r2SCAN+rVV10 run on Na3AsO3S (R3c) finished: ΔH_f = -1.67 eV atom⁻¹